Simulation summary

Compound; Symmetry; System; Functional; Remark; Result
ZrWO5; Amm2; -; r²SCAN; -; hole effective mass (harmonic mean over directions) 2.644 m_e
GeSiO4; P21/c; -; r²SCAN; doubtful: the differences between the cells may be largely numerical noise or rounding; hole effective mass (harmonic mean over directions) 1.299 m_e
TeMoO6; P4mm; -; rSCAN; doubtful; hole effective mass (harmonic mean over directions) 1.482 m_e
ordered Mo0.75W0.25S2; Imm2; +1% [100] uniaxial strain; PBE+D3(BJ); -; "hole effective mass (harmonic mean over directions) 0.680 m_e; E_strain 1.103 meV atom⁻¹; uniaxial stress (tension positive) 2.144 GPa"
SiSSe; P3m1; -; PBE+D3(BJ); -; "hole effective mass (harmonic mean over directions) 0.567 m_e; G_VRH 31.69 GPa; Young's modulus (Voigt–Reuss–Hill average) 76.91 GPa; elastic stiffness c11 182.6 GPa; elastic stiffness c12 41.16 GPa"
ordered MoS0.5Se1.5; -; two-dimensional structure, under an in-plane biaxial strain of -0.75%; GGA-PBEsol; -; "hole effective mass (harmonic mean over directions) 0.676 m_e; E_strain 1.846 meV atom⁻¹; average in-plane stress σ_2D (+ tensile, − compressive) -1.167 N/m"
AlGaB2N4; Amm2; +2% uniaxial strain along [001]; LDA; -; hole effective mass (harmonic mean over directions) 0.629 m_e
ordered MoSe1.5Te0.5; P-3m1; -; LDA; -; hole effective mass (harmonic mean over directions) 1.015 m_e
SrAg2ZrTe4; Cmm2; -; GGA-PBE; -; hole effective mass (harmonic mean over directions) 0.689 m_e
ordered CdS0.6Se0.4; Cm; biaxially strained by -3% in the (001) plane; GGA-PBE; -; "hole effective mass (harmonic mean over directions) 0.231 m_e; E_strain 9.408 meV atom⁻¹; mean biaxial stress (tension positive) -1.845 GPa"
ScSbO4; Cmmm; [001], [010] shear strain component = +5.4%; WC; -; hole effective mass (harmonic mean over directions) 1.656 m_e
ordered Cs0.25K0.75Cl; R-3m; -2.4% [11-20] uniaxial strain; PBE+D3(BJ); -; hole effective mass (harmonic mean over directions) 1.861 m_e
ordered Sn0.25Ge0.25Si0.5O2; Imm2; biaxially strained by +1% in the (010) plane; GGA-PBEsol; -; "hole effective mass (harmonic mean over directions) 1.294 m_e; E_strain 3.987 meV atom⁻¹; mean biaxial stress (tension positive) 6.667 GPa"
Ti2Si3C5; P3m1; -; GLLB-SC; doubtful; hole effective mass (harmonic mean over directions) 0.809 m_e
InSc3O6; Pm; -; r²SCAN; doubtful; hole effective mass (harmonic mean over directions) 1.351 m_e
WO3; P-421m; -; GGA-PBE; doubtful; hole effective mass (harmonic mean over directions) 1.771 m_e